Simulation summary

La₃GeS₂ [P3̄m1], (112̄0) face, thickness t = 4.2 Å by r2SCAN -> ⟨dNN⟩ 2.785 Å, slab thickness between the outermost nuclei 2.267 Å, minimum nearest-neighbour distance 2.725 Å
CdZnS₂ [I4̄2d], (110) face, thickness t = 7.9 Å by r2SCAN -> ionization energy 6.30 eV